{"formula": "the gas-phase reaction TiI4 + H2O → TiI3(OH) + HI", "xc": "ωB97M-V//PBE0-D3(BJ)", "remark": "not checked against measurements; the barrier from the reactants' complex may be much higher", "enthalpy of activation at 298 K (one step, relative to separated reactants) [kJ mol⁻¹]": 42.1, "Δ‡G (one step, 298 K, 1 bar, from separated reactants) [kJ mol⁻¹]": 78, "Δ‡G (one step, 500 K, 1 bar, from separated reactants) [kJ mol⁻¹]": 104, "Δ‡G (one step, 700 K, 1 bar, from separated reactants) [kJ mol⁻¹]": 130}
{"formula": "bimolecular gas-phase exchange SnCl2 + Si2H6 → SnHCl + SiH3SiH2Cl", "xc": "r²SCAN-D4//ωB97X-D3(BJ)", "remark": "not checked against measurements; the saddle lies below the separated products", "Δ‡H at 298 K (singlet PES, referenced to separated reactants) [kJ mol⁻¹]": 62.7}
{"formula": "gas-phase reaction IrCl(PF3)2 + NH3 → Ir(NH2)(PF3)2 + HCl", "xc": "r²SCAN-D4//PBE0-D3(BJ)", "remark": "not checked against measurements; the saddle lies below the separated products; the barrier from the reactants' complex may be much higher", "enthalpy of activation at 298 K (one step, relative to separated reactants) [kJ mol⁻¹]": 45.5}
{"formula": "gas-phase reaction SiHCl3 + HF → SiHFCl2 + HCl", "xc": "PBE0-D3(BJ)", "remark": "not checked against measurements; the barrier from the reactants' complex may be much higher", "enthalpy of activation at 298 K (one step, relative to separated reactants) [kJ mol⁻¹]": 102.6, "entropy change from separated reactants to the transition state of one step (298 K, 1 bar) [J/(mol K)]": -132}
{"formula": "bimolecular gas-phase exchange WF6 + SiH2Cl2 → WHF5 + SiHCl2F", "xc": "PW6B95-D3(BJ)//ωB97X-D3(BJ)", "remark": "not checked against measurements", "Δ‡H at 298 K (singlet PES, referenced to separated reactants) [kJ mol⁻¹]": 93.9}
{"formula": "oxidative addition Pt(CH3)2(g) + CH3CH2I(g) → Pt(C2H5)(CH3)2I(g)", "xc": "PW6B95-D3(BJ)//ωB97X-D3(BJ)", "remark": "the same calculation in ωB97M-V missed its lab check on activation energies; backside and radical paths weren't searched", "Δ‡H at 298 K (singlet PES, referenced to separated reactants) [kJ mol⁻¹]": -19.6}
{"formula": "gas-phase reaction Si(OCH3)3(CH2CH2CH3) + cyclo[OSiH2OSiH2OSiH2OSiH2] → Si(OCH3)2(CH2CH2CH3)(OSiH2OSiH2OSiH2OSiH2OCH3)", "case": "second reactant: a molecular model of a siloxane ring of four Si; surface modeled: silica", "xc": "PBE0-D3(BJ)//ωB97X-D3(BJ)", "remark": "not checked against measurements", "Δ‡H at 298 K (singlet PES, referenced to separated reactants) [kJ mol⁻¹]": 74.3}
{"formula": "the gas-phase protolysis Zn(C2H5)2 + (CH3)2NNH2 → Zn(CH3N(CH3)NH)(C2H5) + C2H6", "xc": "ωB97M-V//ωB97X-D3(BJ)", "remark": "this method missed its lab check on activation energies", "Δ‡H at 298 K (singlet PES, referenced to separated reactants) [kJ mol⁻¹]": 90.3}
{"formula": "the gas-phase oxidative addition Mo(CO)5 + HCl → MoHCl(CO)5", "xc": "PW6B95-D3(BJ)//ωB97X-D3(BJ)", "remark": "the same calculation in ωB97M-V missed its lab check on activation energies; part of the path wasn't followed, so the barrier may be higher", "Δ‡H at 298 K (singlet PES, referenced to separated reactants) [kJ mol⁻¹]": -3.0}
{"formula": "gas-phase reaction MoF5 + SiH4 → MoHF4 + SiH3F", "xc": "CCSD(T)//PBE0-D3(BJ)", "remark": "not checked against measurements", "enthalpy of activation at 298 K (one step, relative to separated reactants) [kJ mol⁻¹]": 42.6}
{"formula": "gas-phase reaction VCp2 + HF → VCpF + CpH", "xc": "PBE0-D3(BJ)", "remark": "not checked against measurements; the saddle lies below the separated products; the barrier from the reactants' complex may be much higher", "enthalpy of activation at 298 K (one step, relative to separated reactants) [kJ mol⁻¹]": 59.6, "entropy change from separated reactants to the transition state of one step (298 K, 1 bar) [J/(mol K)]": -106}
{"formula": "the gas-phase reaction P(NEtMe)3 + H2O → P(NEtMe)2(OH) + HNEtMe", "xc": "ωB97M(2)//PBE0-D3(BJ)", "remark": "not checked against measurements; the barrier from the reactants' complex may be much higher", "enthalpy of activation at 298 K (one step, relative to separated reactants) [kJ mol⁻¹]": 126.6}